- tetragonal Zr5FeSn2 (I4/mcm, tetragonal): r2SCAN+rVV10, from the Fermi surface mean intraband plasma frequency 2.55 eV
- hexagonal UIr3B2 (P6/mmm, hexagonal): r²SCAN (remark: the magnetic order is undecided) magnetic moment 0.00 μB per atom
- cubic NaSbO3 (sodium antimonate) (Pm-3m, cubic): HSE06 ΔHf -1.50 eV/atom
- 2H-zinc selenide: r²SCAN magnetic moment 0.00 μB per atom
- orthorhombic HgICl (Pmc21, orthorhombic): r2SCAN with spin-orbit coupling VBM spin splitting (r2SCAN) 97 meV, αR (VBM, r2SCAN) 0.67 eV Å, r2SCAN share of the spin texture along one axis near the VBM 90 %, overall single-axis fraction of the VBM spin texture (r2SCAN) 90 %, CBM spin splitting (r2SCAN) 27 meV
- tetragonal LiLuO2 (I41/amd, tetragonal): HSE06 magnetic moment 0.00 μB per atom
- tetragonal KIO2F2 (potassium difluoroiodate) (P-4, tetragonal): r²SCAN volumetric mass density 3.65 g/cc, atomisation energy per atom 3.13 eV/atom
- rucklidgeite (PbBi2Te4) (R-3m): rev-vdW-DF2 magnetic moment 0.00 μB per atom
- monoclinic Li3TaS4 (C2, monoclinic): r²SCAN ΔHf -1.37 eV/atom
- HfGeTe4 (Pmn21): r2SCAN+rVV10 with independent particles and r2SCAN+rVV10's gap, at long wavelengths long-wavelength birefringence in the independent-particle approximation 0.586, index of refraction n(λ → ∞) at the independent-particle level 3.62
- monoclinic KC2N3 (potassium dicyanamide) (C2/c, monoclinic): HSE06+D3 calculated energy band gap 4.29 eV
- TiH4As2O9 (I4): r²SCAN magnetic moment 0.00 μB per atom
- rhombohedral KLiBeF4 (R3, rhombohedral): r2SCAN, of the electrons alone, at long wavelengths optical anisotropy Δn 0.011, refraction index 1.323
- orthorhombic GaSbO3 (Pnma, orthorhombic), temperature: 300: Boltzmann equation in PET-MAD, on a structure that the potential relaxed and DFT didn't average phonon thermal conductivity at 300 K from Boltzmann transport with an ML potential 3.11 W m⁻¹ K⁻¹, lattice thermal conductivity (LTC) along the highest-LTC direction, MLFF-based BTE, 300 K 3.57 W m⁻¹ K⁻¹, lattice thermal conductivity along the least conductive direction at 300 K (BTE, machine-learned potential) 2.67 W m⁻¹ K⁻¹, κL anisotropy (max/min) at 300 K from the phonon BTE with an ML potential 1.34, κL,avg (300 K, isotopically pure, BTE, MLIP) 3.11 W m⁻¹ K⁻¹, average phonon linewidth-to-frequency ratio at 300 K from the Boltzmann transport equation with a machine-learned interatomic potential 4.7 %
- tetragonal Zr2TiIn (P4/mmm, tetragonal): GGA-PBE volumetric mass density 6.82 g/cc, energy relative to the most stable decomposition products 22 meV/atom, atomisation energy per atom 5.19 eV/atom, DOS at EF 0.89 per eV per atom
- orthorhombic NbWB2 (Amm2, orthorhombic): GGA-PBEsol intrinsic coherence length ξ0 223 nm, λ × mean-squared phonon energy 868 meV², Fermi-surface variation of the superconducting energy gap Δ 41 %, clean-limit London penetration depth 39 nm, logarithmic average phonon frequency ω_log 28.7 meV
- Li2IrIn (F-43m): GGA-PBEsol volumetric mass density 8.81 g/cc, DOS at EF 0.31 per eV per atom
- BaAl2Si2O8 (P321), temperature: 300: Boltzmann equation in PET-MAD, on a structure that the potential relaxed and DFT didn't relative weight of the Wigner coherence term in κ_lat at 300 K (BTE with an ML interatomic potential) 7 %, 4-phonon scattering normalised by total scattering for heat-transporting modes at 300 K (phonon Boltzmann equation, MLFF) 12 %, MFP below which phonons contribute 50% of κ_lat at 300 K (ML potential, BTE) 8.6 nm
- tetragonal Li2CaSnS4 (I-42m, tetragonal): GGA-PBEsol mean atomic volume 20.6 Å³ per atom
- Cs2HfCl6 (Fm-3m): r²SCAN ε∞ (r2SCAN) 2.75
- Y5Ge3 (P63/mcm): r²SCAN magnetic moment 0.00 μB per atom
- monoclinic TlLu(SO4)2 (C2/m, monoclinic): r2SCAN+rVV10 mean atomic volume 15.8 Å³ per atom
- orthorhombic Cs3Pd2Ge2Br (Cmcm, orthorhombic): r2SCAN+rVV10 ΔHf -0.70 eV/atom
- tetragonal Zr2Tc (I4/mmm, tetragonal): GGA-PBEsol electrical resistivity at 300 K 34.0 uOhm cm